At the DFT-HSE06 level, the (100) surface plane of CsEuBr₃ (cesium europium bromide) (space group #62) (top layer 2 Br, then Cs, from the bulk band edges) shows an ionization energy of 5.54 eV.
At the r²SCAN with HSE06 band edges level, a lithium-for-magnesium substitution in MgSeO₄ (space group #63) (remark: further charges may be stable) shows an emission width at 300 K (electron capture at charge 0) of 0.78 eV.
At the r²SCAN+rVV10 level, the (10-11) surface plane of Bi₈Te₃ (bismuth telluride) (space group #166) (top layer half a layer of Te, then Bi, Bi, Te, Bi, Bi and Bi) shows a surface energy of 0.62 J/m2.
At the DFT-HSE06 level, the (001) surface plane of CaRuO₄ (calcium ruthenium oxide) (space group #60) (top layer O, then O, from the bulk band edges) shows an electron affinity of 5.28 eV.
At the r²SCAN with HSE06 band edges level, a calcium vacancy defect in CaPdP₂O₇ (space group #74) (in the growth that favours it most) (remark: further charges may be stable) shows a formation energy with Fermi level at valence band top (charge -2) of 3.23 eV.
At the DFT-HSE06 level, the (100) surface of SnB4S7 (space group Pmn21) (ending in BS2 over S, from the bulk band edges) shows an electron affinity of 3.18 eV.
According to DFT-HSE06, a lithium-for-strontium substitution in SrY₂S₄ (strontium yttrium sulfide) (space group #62) has a transition level above valence band (+1/-1) of 0.34 eV and a transition level below conduction band (+1/-1) of 2.43 eV.
According to DFT-r2SCAN, a neutral Ge vacancy in Y2Ir3Ge5 (space group Ibam) (site 8g at 0 0.22 0.25, Ge-rich) has a unrelaxed formation energy of 2.12 eV and a change of net moment of 0.0 μB.
At the DFT-r2SCAN level, the (100) surface plane of cubic VFeSb (top layer half a layer of Fe, then VSb) shows a moment within spheres of topmost atoms (Fe) of 2.61 μB and a moment within spheres of topmost atoms (V) of 2.07 μB.
At the DFT-r2SCAN level, interstitial Li in alpha-quartz SiO2 (space group P3221) (remark: the host may rearrange around Li_i(-1)) shows a transition level above valence band (+1/-1) of 5.89 eV.
At the r²SCAN+rVV10 with HSE06 band edges level, a nickel-for-germanium substitution in GeO (space group #29) (in the growth that favours it most) shows a formation energy with Fermi level in mid gap of 1.96 eV.
At the r²SCAN+rVV10 level, the (021) surface plane of α-As₂Se₃ (top layer 2 Se, then As, from the bulk band edges) shows an electron affinity of 4.41 eV.
At the r²SCAN+rVV10 with HSE06 band edges level, a carbon-for-arsenic substitution in InAs (indium arsenide) shows a transition level above valence band (0/-1) of 0.02 eV and a transition level below conduction band (0/-1) of 0.40 eV.
At the DFT-r2SCAN level, a pair made of a boron-for-gallium substitution and a silicon-for-gallium substitution in GaAs (gallium arsenide) shows a lowest energy found relative to the nearest pair (charge +1, 5.67 Å apart) of -0.06 eV.
According to DFT-HSE06, a fluorine-for-tellurium substitution in ZrGeTe₄ (space group #36) (site 4a at 0 0.22 0.42) (remark: further charges may be stable) has a transition level above valence band (+1/0) of 0.72 eV and a transition level below conduction band (+1/0) of 0.02 eV.
According to DFT-HSE06, a pair made of a substitutional arsenic atom and a substitutional boron atom in Si has a binding energy (positive if they attract) (As_Si(+1) + B_Si(-1) → As_Si–B_Si(0)) of 0.36 eV.